Computed values

Compound; Space group; Method; Remark; Enthalpy of formation [eV atom⁻¹]
Ba6Mg2In; Fmmm; r2SCAN+SOC; doubtful: it includes the strain energy of another functional's geometry; -0.2
BaZnSe2; P4_2/m; optB88-vdW; -; -1.4
Ag4SiSe4; Cm; DFT-r2SCAN; -; -0.2
In3NAsSb; Cm; PET-OMat-S (machine-learned potential); -; 0.0
CuGe2As3; Imm2; r2SCAN+SOC; -; -0.1
CeNiB4; I4/mmm; TM; doubtful: it includes the strain energy of another functional's geometry; -0.6
Ni2Ge3O8; C2/m; DFT-HSE06; -; -1.6
Mo5S7SeTe2; Cm; rev-vdW-DF2; doubtful: it includes the strain energy of another functional's geometry; -0.9
Hf2Zr2TiN5; I4mm; PET-OMat-S (machine-learned potential); -; -1.8
In2Al4As3Sb3; Cm; DFT (LDA); doubtful: it includes the strain energy of another functional's geometry; -0.2
RbAuTe; P63/mmc; DFT-HSE06; doubtful: it includes the strain energy of another functional's geometry; -0.7
ordered Sr0.25Ca0.75PdP; Pmm2; DFT-PBEsol; -; -1.0